Computed values

compound & space group & functional & total magnetic moment per atom [μB/atom] \\
\hline
TaV$_2$O$_6$ & P4$_2$/mnm & r²SCAN+rVV10 & 0.33 \\
Au$_2$MnIn & Fm$\bar{3}$m & DFT (PBE) & 1.01 \\
Fe$_3$CuBe$_2$Si$_2$ & P$\bar{4}$m2 & DFT (r2SCAN) & 0.15 \\
Li2HgSn & Fm-3m & DFT (r2SCAN) & 0.00 \\
monoclinic lithium manganese(III) oxide & - & r²SCAN+U & 0.00 \\
B2 ScAg & - & DFT (PBE) & 0.00 \\
ferrous sulfide & P4/nmm & hybrid DFT (HSE06) & 0.00 \\
CsV(SO$_4$)$_2$ & P$\bar{3}$ & DFT (r2SCAN) & 0.17 \\